DFT results

[r2SCAN] W2RhZn (P4/nmm): V/N = 14.7 Å^3/atom
[r2SCAN] Pd₃Sn₄ (Ibam), no spin: calculated VBM–CBM gap = 0.00 eV
[r2SCAN] BaGa₅Si₃ (P2₁/m): V/N = 21.8 Å^3/atom
[r2SCAN] Cr₂GeInTi₄ (P4̄m2): maximum local moment m_max = 3.23 Bohr magnetons, saturation magnetisation μ_0M_s = 0.08 T, magnitude of the spin polarisation of the Fermi-level density of states = 80 %